Computed values

| crystal | case | method | remark | quadrupole coupling C_Q of ¹⁷O [MHz] | field-gradient asymmetry η |
|---|---|---|---|---|---|
| reduced-density amorphous InGaZnO4 (ρ = 5.24 g cm⁻³) | O atom (bonded to 2 Ga and 1 Zn; 3.32 Å from the defect) at interstitial H (charge -1; as H on metal; nearest metals Zn at 1.8 Å, In at 1.9 Å, In at 2.8 Å, Ga at 2.8 Å and In at 3.1 Å) | r²SCAN | such values missed their lab check; a learned potential made the glass; usually not the lowest form at this charge | 5.11 | 0.88 |